First-principles data

- OH⁺ + SeO2(OH) + 2e⁻ fragmentation channel of gas-phase SeO2(OH)2 under electron impact: CCSD(T)//ωB97X-D3(BJ) (remark: not checked against measurements) 0 K thermochemical limit for the reaction 15.87 eV
- dissociative (e,2e) reaction of gas-phase CCl yielding C⁺ and atomic Cl: ωB97M-V//ωB97X-D3(BJ) (remark: not checked against measurements) 0 K thermochemical limit for the reaction 15.49 eV